r2SCAN+rVV10 with HSE06 band edges gives Ta_Ge in cristobalite-like GeSe2 (space group I-42d) (remark: such peaks were too low in GaN; this method missed its lab check on levels) an emission peak energy for radiative electron capture in charge state +1 of 1.14 eV.

r2SCAN with HSE06 band edges predicts that As_O in polar orthorhombic ZrO2 (at the 4a Wyckoff position with 3 Zr + 1 O neighbours, average distance 2.23 Å) (remark: a charge may not be stable; such peaks were too low in GaN; this method missed its lab check on levels) has an E_em (radiative h⁺ capture, initial charge -1) of 2.42 eV.

r2SCAN with HSE06 band edges gives Mo_Li in rhombohedral NbLiO3 (space group R3c) (remark: an unsure finite-size correction; such peaks were too low in GaN) an E_em (radiative h⁺ capture, initial charge +4) of 1.67 eV.

r2SCAN with HSE06 band edges + a polaron self-interaction correction gives Li_Mg in rocksalt MgO (remark: such peaks were too low in GaN; this method missed its lab check on levels) an emission peak energy for radiative electron capture in charge state 0 of 4.18 eV.

r2SCAN with HSE06 band edges predicts that C_Al in ordered Ga0.125Al0.875N (space group Cm) (ordered compound, not a random alloy, Wyckoff site 4b, 4 × N at d_avg = 1.89 Å) (remark: such peaks were too low in GaN; this method missed its lab check on levels) has an E_em (radiative h⁺ capture, initial charge 0) of 2.61 eV.

r2SCAN with HSE06 band edges predicts that Mo_Cd in zincblende CdS (remark: such peaks were too low in GaN) has an E_em (radiative h⁺ capture, initial charge +1) of 0.93 eV.

r2SCAN with HSE06 band edges gives H_C in 4H-SiC (Wyckoff 2a site, 4-fold coordinated by Si, mean neighbour distance 1.89 Å) (remark: such peaks were too low in GaN) an E_em (radiative h⁺ capture, initial charge 0) of 1.58 eV.

r2SCAN+rVV10 with HSE06 band edges + a polaron self-interaction correction gives F_i in hexagonal BN (remark: a lower state may be missing; such peaks were too low in GaN) an emission peak energy for radiative electron capture in charge state 0 of 3.09 eV.

r2SCAN with HSE06 band edges predicts that S_O in ordered Hf0.5Zr0.5O2 (space group P21) (ordered alloy, 2a site coordinated by 2 Zr, 1 Hf and 1 O at an average distance of 2.21 Å) (remark: such peaks were too low in GaN) has an emission peak energy for radiative electron capture in charge state +2 of 0.96 eV.

r2SCAN with HSE06 band edges gives W_i in Si-I (remark: a lower state may be missing; such peaks were too low in GaN) an emission peak energy for radiative electron capture in charge state +1 of 0.64 eV.

r2SCAN+rVV10 with HSE06 band edges predicts that Ru_i in trigonal Te (space group P3121) (remark: an unsure finite-size correction; a lower state may be missing; a charge may not be stable; such peaks were too low in GaN; this method missed its lab check on levels) has an E_em (radiative h⁺ capture, initial charge 0) of 0.32 eV.

r2SCAN with HSE06 band edges gives As_Si in beta-Si3N4 (space group P63/m) (remark: such peaks were too low in GaN; this method missed its lab check on levels) an emission peak energy for radiative electron capture in charge state 0 of 0.96 eV.